Computed values

GLLB-SC run on wolframite InTaO4, +1% (001) biaxial strain finished: theoretical E_g = 6.20 eV